Computed values

When a lanthanum yttrium oxide(11-20) slab (space group P3m1) (5.7 Å film) is calculated with DFT-PBE, the surface energy is 1.1 J/m2.
When an ordered Ta<sub>0.5</sub>Nb<sub>0.5</sub>C(110) slab (space group P4/mmm) (4.4 Å film) is calculated with PW91 (remark: doubtful: it includes the strain energy of another functional's geometry), the surface energy is 1.7 J/m2.
We ran DFT-PBE on a rutile iridium dioxide(001) slab (7.9 Å film) (remark: doubtful: it includes the strain energy of another functional's geometry) and found that its surface energy is 2.5 J/m2.
We ran SevenNet-0 (machine-learned potential) on a R-niobium(V) oxide(100) slab (19.4 Å film) and found that its surface energy is 0.6 J/m2.
When a CCdSSi(11-20) slab (space group P3m1) (5.0 Å film) is calculated with AM05 (remark: doubtful: it includes the strain energy of another functional's geometry), the surface energy is 0.9 J/m2.
We ran DFT-PBEsol on a CeP<sub>2</sub>Rh<sub>2</sub>(100) slab (space group P4/nmm) (6.2 Å film) and found that its surface energy is 1.5 J/m2.
We ran PET-OMat-S+D3(BJ) (machine-learned potential) on the (010) surface of B3AlP2As2 (space group Cm) (8.5 Å film) and found that its surface energy is 1.2 J/m2.
When the (10-10) surface of wurtzite GaN (space group P63mc) (8.4 Å film) is calculated with PET-OMAD-S (machine-learned potential), the surface energy is 1.7 J/m2.
We ran PET-MAD-S 1.6 (machine-learned potential) on the (100) surface of IrPdGe (space group P4/nmm) (5.8 Å film) and found that its surface energy is 1.6 J/m2.
When an AlCuIn(110) slab (space group Fmmm) (6.6 Å film) is calculated with PET-MAD-S 1.6 (machine-learned potential), the surface energy is 0.9 J/m2.
We ran SevenNet-l3i5 (machine-learned potential) on the (11-20) surface of KScO2 (space group R-3m) (9.6 Å film) and found that its surface energy is 0.8 J/m2.
We ran PET-MAD-S 1.6 (machine-learned potential) on the (110) facet of white tin (tin) (10.5 Å film) and found that its surface energy is 0.5 J/m2. In the lab, Sn (I41/amd) shows a mean surface energy of 0.685 J/m² (in Sn vapour, wire stretching).
When a rock-salt zirconium mononitride(001) slab (11.5 Å film) is calculated with DFT (LDA) (remark: doubtful: it includes the strain energy of another functional's geometry), the surface energy is 1.9 J/m2.
When an AsPSiZn(11-20) slab (space group R3m) (7.7 Å film) is calculated with DFT (LDA), the surface energy is 0.8 J/m2.
When a tetragonal lithium indium oxide(110) slab (7.7 Å film) is calculated with DFT (r2SCAN), the surface energy is 1.7 J/m2.
When the (10-10) facet of moncheite (platinum ditelluride) (7.0 Å film) is calculated with DFT-PBEsol, the surface energy is 0.5 J/m2.
When the (100) surface of GaSb (space group I-4m2) (10.9 Å film) is calculated with DFT (LDA) (remark: doubtful: it includes the strain energy of another functional's geometry), the surface energy is 0.5 J/m2.
We ran DFT (r2SCAN) on a 9R-zinc sulphide(11-20) slab (space group R3m) (5.8 Å film) (remark: doubtful: it includes the strain energy of another functional's geometry) and found that its surface energy is 0.5 J/m2.
When a Bi<sub>2</sub>LuPt<sub>2</sub>Sc(11-20) slab (space group R3m) (7.0 Å film) is calculated with DFT (r2SCAN) (remark: doubtful: it includes the strain energy of another functional's geometry), the surface energy is 1.2 J/m2.
When a NbO<sub>5</sub>V(010) slab (space group Cm) (7.4 Å film) is calculated with RPBE (remark: doubtful: it includes the strain energy of another functional's geometry), the surface energy is 0.3 J/m2.
We ran MACE-MPA-0+D3(BJ) (machine-learned potential) on the (110) facet of thortveitite (scandium disilicate) (10.2 Å film) and found that its surface energy is 1.1 J/m2.
We ran MEAM (force field) on the (11-20) surface of CoPd (space group P-6m2) (6.6 Å film) and found that its surface energy is 2.1 J/m2.
When an α-germanium monotelluride(11-20) slab (space group R3m) (6.3 Å film) is calculated with LAK (remark: doubtful: it includes the strain energy of another functional's geometry), the surface energy is 0.3 J/m2.
We ran AM05 on the (11-20) surface of ferroelectric LiNbO3 (space group R3c) (5.1 Å film) (remark: doubtful: it includes the strain energy of another functional's geometry) and found that its surface energy is 0.9 J/m2.